According to RPBE on rescaled r2SCAN geometries, a freestanding (110) thin film (t = 0.21 nm) of AlOs (Pm-3m) (conduction along [001] at 300 K, thickness of 1 atomic plane) (remark: not checked against measurements; the relaxation wasn't fully converged) has a width-normalized ballistic conductance at ΔEF = -0.2 eV of 4.77 G₀/nm, a width-normalized ballistic conductance at ΔEF = -0.1 eV of 4.48 G₀/nm, a width-normalized ballistic conductance at ΔEF = +0.1 eV of 3.44 G₀/nm and a width-normalized ballistic conductance at ΔEF = +0.2 eV of 3.49 G₀/nm.
At the rev-vdW-DF2//r2SCAN+rVV10 level, the removal of one surface atom as GeCl2(g) on Ge(100)-(2×1), with one H on each dimer atom, after adsorbing 1.6 HCl per nm² (1.28 nm² cell) (remark: not checked against measurements; a rebuilt layer, which a real surface needn't reach; an upper bound) shows an energy of removal at the most favourable site found, using surface ligands where any are needed of 2.78 eV.
According to PBEsol, the band of the antisymmetric Si-C stretch of C bonded to four Si (mixed with the rock of SiH3 bonded to Si; rock of SiH2 bonded to C and Si; the lower in wavenumber of 2 such; one mode per cell) at the reacting site after the step Si2H6(g) → Si2H5* + H* (at the two atoms of one dimer (bare Si and bare C)) on bare Si(001) slab with the (2×1) reconstruction (2.4 nm² supercell) (remark: the product may have lower forms) has a mean internuclear distance r of the bonds taking part in the stretch of 1.944 Å.
According to r2SCAN+rVV10 on rescaled rev-vdW-DF2 geometries, outward diffusion of S at the Si-terminated tetragonal MoSi2(112) surface (1.2 S atoms/nm², from its most stable site 2.15 to 4.3 Å deep to that up to 2.15 Å deep) (remark: not checked against measurements; metastable, as a structure with a displaced host atom lies over 1 eV lower; the saddle leads to a state with a displaced host atom; not the effective barrier, as the route passes a lower minimum that would trap the atom) has a saddle-point energy relative to the initial site, ZPE not included of 0.95 eV.
At the HSE06 (partly with r2SCAN force constants) + T-matrix level, a substitutional silicon impurity at the hafnium site (SiHf) in monoclinic HfO2 (net charge -2 e) (remark: not checked against measurements; the defect's scattering is probably a little low; a charged defect's resonance can depend on the cell's size; the host's anharmonic force constants fit less well than usual) shows a frequency of the lowest phonon-scattering resonance, sharp or broad, determined from scattering phase shifts of 4.4 THz.
According to LDA, a bilayer of H-WSeTe (Se-W-Te from the bottom) on H-WSeTe (Te-W-Se from the bottom) in AbA BaB stacking (stacking sequence read from the bottom up, capital letters denote anions) (remark: not checked against measurements) has a spacing of the atomic planes bounding the van der Waals gap of 3.036 Å, a rigid-layer shear mode frequency of 15.3 1/cm and a LB mode frequency (rigid-layer approximation) of 26.9 1/cm.
According to optB88-vdW//rev-vdW-DF2, SiH2Cl2* dissociation into SiHCl2* and H* on Si-terminated CoSi2(111) with 5.4 preadsorbed Co atoms per nm² (1.12 nm² surface supercell) (remark: the same calculation in rev-vdW-DF2 missed its lab check on clean surfaces' barriers; it binds differently on the clean surface; the clean surface's value is doubtful; the top lies below the separated reactants or products) has a ΔEa,app (covered − clean), with gas-phase reference states of -2.24 eV.
At the transition-state theory with Eckart tunneling on ωB97M-V//ωB97X-D3(BJ) level, the protonolysis reaction Hf(CH3O)2(NH2)2(g) + NH3(g) → Hf(CH3O)(NH2)3(g) + CH3OH(g) (remark: this method missed its lab check on rates) shows a log₁₀ reaction probability per collision (100 °C, high-pressure limit) of -9.9, a log₁₀ reaction probability per collision (200 °C, high-pressure limit) of -8.1, a log₁₀ reaction probability per collision (300 °C, high-pressure limit) of -7.4 and a log₁₀ reaction probability per collision (400 °C, high-pressure limit) of -6.9.
At the CCSD(T)//ωB97X-D3(BJ) level, the gas-phase dissociative ionization e⁻ + Si(nPr)(OMe)3 → Si(OMe)3 + nPr⁺ (rearranged) + 2 e⁻ (remark: not checked against measurements) shows a 0 K thermochemical limit for the reaction of 11.32 eV.
According to r2SCAN, Be-doped InSb (F-43m, 4.5×10²⁰ cm⁻³, 3.12% of In sites substituted) (periodically repeated neutral impurities, r2SCAN+rVV10 lattice of the pure host) (remark: the same calculation in HSE06 missed its lab check) has a relative change in the optical effective mass due to spin-orbit coupling for the undoped host at the same hole density in the rigid-band approximation of 25 %.
At the transition-state theory on rev-vdW-DF2 level, an isolated Ir adatom on monolayer MoS2 under 3% biaxial tensile strain (remark: the same calculation in r2SCAN+rVV10 missed its lab check on barriers; the prefactor is assumed, and may be tenfold off) shows a site-to-site jump frequency per path along the easiest direction at 25 °C of 940 s⁻¹, a site-to-site jump frequency per path along the easiest direction at 100 °C of 110000 s⁻¹, a site-to-site jump frequency per path along the easiest direction at 250 °C of 2.8e+07 s⁻¹ and a site-to-site jump frequency per path along the easiest direction at 400 °C of 6.3e+08 s⁻¹.
According to r2SCAN-D4/SMD//B3LYP-D4 with no outer waters, the aqueous conversion of [Zn(C7H4O3)(H2O)4] (octahedral, singlet, ligand bound by 1 carboxyl O and 1 phenolic O) to [Zn(C7H5O3)(OH)(H2O)3] (trigonal bipyramidal, singlet, ligand bound by 1 carboxyl O, protonated at phenolic O) (balanced by liquid water; ligand, in any protonation state: salicylate) (remark: not checked against measurements) has a standard free energy change ΔG° at 25 °C of 7.6 kJ/mol.
At the LAK on r2SCAN geometries level, InGaZnO4 (R3m) with Ge on 11.1% of the Zn sites (1.4×10²¹ cm⁻³) (crystal with Ga and Zn in separate layers, periodic array of neutral dopants, at the undoped r2SCAN lattice, site symmetry m, no spin-orbit coupling) (remark: not checked against measurements) shows a shift of the valence band maximum on doping, referenced to the host atomic cores of -0.167 eV, a remaining spectral weight at the top of the valence band of 72 %, a Ge character of the VBM of 0.1 %, a change in CBM energy due to doping, with the host atom cores as reference of -0.171 eV, a remaining spectral weight at the bottom of the conduction band of 97 % and a germanium character of the conduction band edge of 2.3 %.
At the r2SCAN level, Cu substituting for Mo at the coincidence interface of tetragonal MoSi2(110) with bcc Ta(110) (most strongly compressed Mo site, area per solute 1.06 nm², surface cells matched 3:7, θ = 24.7°, ε(Ta) = 1.4% and -3.1%) (remark: not checked against measurements; an idealized interface, with no sites tried inside the Ta) shows a solute segregation energy, referenced to a substitutional site in bulk MoSi2 (negative values favour segregation) of -0.07 eV.
At the PBE0-D3(BJ) on r2SCAN+rVV10 geometries level, one Ne atom in MgSiO3 (amorphous) (at one cell's bottleneck, in a ring of 3 Mg, 3 Si and 6 O atoms, centred 1.63 Å from the nearest atom of the undisturbed glass, closest contact Ne to O 2.33 Å) (remark: not checked against measurements; a learned potential made the glass; bonds of the glass change) shows a permeation energy barrier ΔE_perm (top of the easiest pathway through the glass, with the free gas as zero) of 1.72 eV and a diffusion activation energy ED (maximum along the most favourable pathway through the glass, measured from the most stable site) of 1.50 eV.
At the r2SCAN level, an O atom (bonded to 2 Ga and 1 Zn; 3.57 Å from the defect) at an O vacancy (charge 0; the missing O was bonded to 2 Ga and 1 Zn; nearest metals Ga at 1.0 Å, Ga at 2.0 Å, Zn at 2.4 Å, Zn at 3.1 Å and Zn at 3.6 Å) in amorphous In-Ga-Zn oxide (In:Ga:Zn = 1:3:6) (remark: such values missed their lab check; a learned potential made the glass) shows a nuclear quadrupole coupling constant C_Q of ¹⁷O of 4.82 MHz and an asymmetry parameter of the nuclear quadrupole interaction of 0.37.
At the LDA level, layered hexagonal phase of ZnO with gallium on 4.17% of the cation sites and a compensating cation-vacancy concentration of 2.08% of those sites, constrained to stay flat (σ = 0, single SQS configuration, Zn45Ga2O48) (remark: not checked against measurements) shows a relative energy with respect to the wurtzite phase of 106.7 meV per formula unit.
At the r2SCAN + T-matrix and Boltzmann transport level, a substitutional zirconium impurity at the indium site (ZrIn) in hexagonal InN (q = +1, without phonon-carrier scattering, orientational average) (remark: this method missed its lab check on dopants that give free carriers; the defect's scattering is probably a little low) shows a defect concentration nd that lowers κL by 10% at 300 K of 1.7e+19 per cm³ and a defect concentration nd that lowers κL by 50% at 300 K of 3.8e+20 per cm³.
At the ωB97X-D3(BJ) level, the pre-reactive complex for the protonolysis reaction Sc(CH3O)Cl2 + CH3OH → Sc(CH3O)2Cl + HCl in the gas phase (multiplicity: singlet) shows a H-Cl bond distance (bond that forms during the reaction) of 2.90 Å and a Mayer bond order for the hydrogen–chlorine bond established in the course of the reaction of 0.00.
At the r2SCAN-D4//ωB97X-D3(BJ) level, the metathesis reaction Pt(CH2CHCH2)2 + Ga(CH3)3 → Pt(CH2CHCH2)(CH3) + Ga(CH2CHCH2)(CH3)2 in the gas phase (remark: not checked against measurements) shows an enthalpy change of the reaction at 298 K of 120.6 kJ/mol.
According to PBEsol ΔSCF on r2SCAN+rVV10 geometries, an N atom (bonded to 2 C and Si) of intact adsorbed SiH3(NEt2) on p(2×2)-O/Ir(111) (0.25 ML, fcc hollow) (areal coverage of 0.98 per square nanometer) (remark: its lab check passed, but had no case like this; at best metastable, as a reacted form is lower) has a N 1s core-level binding energy (CLBE, Fermi-level reference, aligned to one measured peak) of 398.32 eV.
At the r2SCAN+rVV10 level, initially clean Ag(111) after adsorption of 20.8 O atoms per nm² (surface unit cell of 0.86 nm²) (remark: a rebuilt layer, which a real surface needn't reach; from a provisional projection; the slab may be too thin) shows an ICOHP(O-Ag), mean for added O bonded to 4 Ag of -1.88 eV and a mean BO(O–Ag) by ICOBI, added O bonded to 4 Ag of 0.29.
According to DD-PBE0 on HSE06 geometries, the lanthanum-vacancy pair (LaHf–VO) in ordered Hf0.5Zr0.5O2 (Pc) (polar orthorhombic phase, Hf and Zr in alternate (001) planes, charge +2, spin 1/2, on the O site with 2 Hf and 1 Zr at a mean 2.11 Å, about C1 symmetry, nucleus: O with 2 Hf at 2.05 to 2.12 Å and 1 Zr at 2.16 Å, 2.68 Å from the atom with the most spin) (remark: the defect's images may have set the spin's place) has a ¹⁷O Fermi contact term of -6.32 MHz, an anisotropic part b of the ¹⁷O hyperfine interaction (A∥ = a_iso + 2b) of -7.71 MHz, a ¹⁷O quadrupole coupling constant of 0.88 MHz and a local spin population from Voronoi analysis of 0.044 electrons.
At the ωB97X-D3(BJ) level, the reactant complex of the gas-phase ligand exchange Sc(MeCp)3 + AlCl3 → Sc(MeCp)2Cl + Al(MeCp)Cl2 (multiplicity: singlet) shows a Sc–C distance (bond broken in the reaction) of 2.49 Å, a Mayer bond order for the scandium–carbon bond that undergoes cleavage in the reaction of 0.93, an Al–Cl distance (bond broken in the reaction) of 2.12 Å, a Mayer bond order for the aluminum–chlorine bond that undergoes cleavage in the reaction of 1.11, a Sc-Cl bond distance (bond that forms during the reaction) of 5.78 Å and a Mayer bond order for the scandium–chlorine bond established in the course of the reaction of 0.00.